DFT results

## BeTe (space group F-43m), -1.5% uniaxial strain along [110]
r²SCAN results
density: 5.044 g/cc
mean distance to the closest neighbouring atom: 2.438 angstrom
smallest first-neighbour distance of beryllium: 2.438 angstrom
maximum first-shell bond length around beryllium: 2.451 angstrom
mean transverse normal strain: 0.296 %
measured: unstrained BeTe (zincblende, F-43m): density = 5.09 g/cm³ (calculated (X-ray) density)

## NaPS (space group No. 11)
SevenNet-0 (machine-learned potential) results
ΔHf: -0.6 eV atom⁻¹

## CSi3 (space group No. 187)
GFN1-xTB (tight binding) results
average volume per atom: 16 Å^3/atom

## Ba2CuNiGe6 (barium copper nickel germanide) (space group No. 38)
r2SCAN+SOC results
DOS within ~0.2 eV of EF: 0.329 states/eV per atom

## AgGaSe2O8 (space group No. 12)
HSE06 results
ΔHf: -0.9 eV atom⁻¹

## Ga2AlAs3 (space group Cmc21)
r2SCAN+D3(BJ) results
relative permittivity εr (electronic contribution, averaged over directions): 9.996
directionally averaged long-wavelength refractive index: 3.162

## In3P2Sb (space group No. 119), at a pressure of 1 GPa
r²SCAN results
lowest zone-center optical phonon frequency (negative if imaginary): 45.02 cm⁻¹
directionally averaged lattice thermal conductivity κL at 300 K: 15.53 W/(m K)
phonon thermal conductivity perpendicular to the c-axis at 300 K: 17.89 W/(m K)
average κL at 300 K (isotopically pure): 15.61 W/(m K)

## MgHgS2 (magnesium mercury sulfide) (space group No. 141), constrained to the MgCdS2 lattice
r²SCAN results
DOS within ~0.2 eV of EF: 0.131 states/eV per atom